Bi₂MgBa (I4/mmm) by r2SCAN+rVV10, for the best-conducting or the mean polarisation => ħω_p of the lowest plasmon (most conductive polarisation or polarisation average) 1.62 eV
ScHf2Se6 (P-31m) by r2SCAN+rVV10, for the best-conducting or the mean polarisation => ħω_p of the lowest plasmon (most conductive polarisation or polarisation average) 1.16 eV
Sn₂In₂Mg (C2/m) by r2SCAN, for the best-conducting or the mean polarisation => ħω_p of the lowest plasmon (most conductive polarisation or polarisation average) 12.21 eV
VWP2 (Imm2), wavelength: 633, thickness: 10 by PBEsol, for the best-conducting or the mean polarisation => ħω_p of the lowest plasmon (most conductive polarisation or polarisation average) 22.17 eV
Lu₂B (P3̄m1) by r2SCAN, for the best-conducting or the mean polarisation (remark: above a zero of ε1 at 2.45 eV that is too damped to count) => ħω_p of the lowest plasmon (most conductive polarisation or polarisation average) 15.81 eV
Mo₃Y₂Si₄ (P2₁/c) by r2SCAN, for the best-conducting or the mean polarisation (remark: above a zero of ε1 at 6.46 eV that is too damped to count) => ħω_p of the lowest plasmon (most conductive polarisation or polarisation average) 18.84 eV
Pb₇Li₉ (P4/mmm), wavelength: 633, thickness: 10 by r2SCAN, for the best-conducting or the mean polarisation => ħω_p of the lowest plasmon (most conductive polarisation or polarisation average) 12.46 eV
CdCs₇BC₅₇ (Pm), wavelength: 633, thickness: 10 by r2SCAN, for the best-conducting or the mean polarisation => ħω_p of the lowest plasmon (most conductive polarisation or polarisation average) 1.94 eV
Cd₂PdSr (Cmcm), wavelength: 532, thickness: 10 by PBEsol, for the best-conducting or the mean polarisation => ħω_p of the lowest plasmon (most conductive polarisation or polarisation average) 7.90 eV
silver(II) oxide (AgO) (Cccm) by r2SCAN, for the best-conducting or the mean polarisation (remark: above a zero of ε1 at 2.03 eV that is too damped to count) => ħω_p of the lowest plasmon (most conductive polarisation or polarisation average) 3.65 eV
half-Heusler CuMgSb by r2SCAN, for the best-conducting or the mean polarisation (remark: above a zero of ε1 at 0.60 eV that is too damped to count) => ħω_p of the lowest plasmon (most conductive polarisation or polarisation average) 14.98 eV
Pb₂Cd₂Ba (I4/mmm) by r2SCAN, for the best-conducting or the mean polarisation => ħω_p of the lowest plasmon (most conductive polarisation or polarisation average) 9.59 eV
Ir₄RbSi₃ (P4/mmm), wavelength: 633, thickness: 10 by r2SCAN, for the best-conducting or the mean polarisation => ħω_p of the lowest plasmon (most conductive polarisation or polarisation average) 16.92 eV
Ni₃Si₅P (P3m1) by r2SCAN, for the best-conducting or the mean polarisation => ħω_p of the lowest plasmon (most conductive polarisation or polarisation average) 20.56 eV
ScTl₂Se₂ (R3̄m), wavelength: 633, thickness: 10 by PBE, for the best-conducting or the mean polarisation => ħω_p of the lowest plasmon (most conductive polarisation or polarisation average) 13.49 eV
BeRh₅Mg₂B₂ (P4/mbm) by r2SCAN, for the best-conducting or the mean polarisation (remark: above a zero of ε1 at 2.30 eV that is too damped to count) => ħω_p of the lowest plasmon (most conductive polarisation or polarisation average) 17.21 eV
Y2Os3Be (R-3m), wavelength: 450, thickness: 10 by PBEsol, for the best-conducting or the mean polarisation => ħω_p of the lowest plasmon (most conductive polarisation or polarisation average) 16.74 eV
AlGaPt (P4/nmm) by r2SCAN, for the best-conducting or the mean polarisation => ħω_p of the lowest plasmon (most conductive polarisation or polarisation average) 16.74 eV
AlCoYSi (Cmcm), wavelength: 633, thickness: 10 by PBEsol, for the best-conducting or the mean polarisation => ħω_p of the lowest plasmon (most conductive polarisation or polarisation average) 15.83 eV
In₂NiY (Cmcm) by r2SCAN, for the best-conducting or the mean polarisation => ħω_p of the lowest plasmon (most conductive polarisation or polarisation average) 12.68 eV
In₃Pt₄Pd₂Y₃ (I4/mmm) by r2SCAN, for the best-conducting or the mean polarisation (remark: above a zero of ε1 at 2.62 eV that is too damped to count) => ħω_p of the lowest plasmon (most conductive polarisation or polarisation average) 12.22 eV
AlCaB₄ (Cmmm) by r2SCAN, for the best-conducting or the mean polarisation (remark: above a zero of ε1 at 2.27 eV that is too damped to count) => ħω_p of the lowest plasmon (most conductive polarisation or polarisation average) 18.70 eV
Hf₂NCl₂ (P3̄m1), wavelength: 633, thickness: 10 by PBEsol, for the best-conducting or the mean polarisation => ħω_p of the lowest plasmon (most conductive polarisation or polarisation average) 20.68 eV
1T-niobium ditelluride by r2SCAN+rVV10, for the best-conducting or the mean polarisation => ħω_p of the lowest plasmon (most conductive polarisation or polarisation average) 18.36 eV